Simulation summary

According to DFT-PBEsol, a (100) slab of Ga<sub>3</sub>ZnLa (~9 Å thick) has a work function φ of 4.1 eV. At the HSE12 level, a Zn<sub>4</sub>Cu<sub>4</sub>Hf(110) slab (space group I4/mmm) (11.9 Å thick film) shows a theoretical E<sub>gap</sub> of 0.0 eV. At the DFT-PBEsol level, the V<sub>Zr</sub><sup>0</sup> defect (site 1 of 2) in ordered Zr<sub>0.5</sub>Ti<sub>0.5</sub>N (space group P-3m1) (48 atoms per supercell, pure elements as reference) shows a ΔE<sub>f</sub> of 3.4 eV. According to DFT-PBEsol, NiRhF6 (space group R-3) has an electronic DOS in a window of about ±0.2 eV centered on the Fermi energy of 0.768 states/eV per atom, a spin polarization near E<sub>F</sub> of -59.42 % and a maximum local spin moment of 1.744 μ_B. At the OFR2 level, CoZr<sub>6</sub>Si<sub>2</sub> (space group P31m) shows an electronic DOS in a window of about ±0.4 eV centered on the Fermi energy of 1.038 states/eV per atom. At the HISS level, a Sn<sub>3</sub>Pd<sub>2</sub>RhYLa<sub>2</sub>(010) slab (space group Amm2) (6.5 Å thick film) shows a theoretical E<sub>gap</sub> of 0.0 eV. In the lab, IrMn3 (phase not stated) shows an ordered moment of 2.6 μB (for Mn). According to DFT-HSE06, IrMn<sub>3</sub> (space group Pm-3m) has an electronic DOS in a window of about ±0.2 eV centered on the Fermi energy of 0.469 states/eV per atom, a spin polarization near E<sub>F</sub> of 5.25 % and a maximum local spin moment of 3.662 μ_B. According to MS0, the V<sub>Fe</sub><sup>0</sup> defect in IrFeTi<sub>2</sub> (space group P4/mmm) (32 atoms per supercell) has an electronic DOS in a window of about ±0.4 eV centered on the Fermi energy of 0.597 states/eV per atom, a spin polarization near E<sub>F</sub> of 20.69 %, a total magnetization of the cell of 2.375 μ_B and a maximum local spin moment of 1.316 μ_B. According to optPBE-vdW, the B<sub>i</sub><sup>0</sup> defect in WTa<sub>6</sub>C<sub>7</sub> (space group P-1) (42 atoms per supercell, pure elements as reference) (remark: doubtful: it includes the strain energy of another functional's geometry) has a ΔE<sub>f</sub> of 3.4 eV. According to DFT-PBEsol, an Au<sub>4</sub>Lu(101) slab (space group I4/m) (10.5 Å thick film) has a work function φ of 4.9 eV. At the HISS level, an AlHg<sub>2</sub>AgS<sub>4</sub>(100) slab (space group I-42m) (8.6 Å thick film) shows an ionisation energy of 7.3 eV. According to HISS, a NiNbSi<sub>2</sub>(100) slab (space group P4/nmm) (7.1 Å thick film) has an electronic DOS in a window of about ±0.2 eV centered on the Fermi energy of 0.236 states/eV per atom, a spin polarization near E<sub>F</sub> of -43.74 % and a maximum local spin moment of 0.700 μ_B.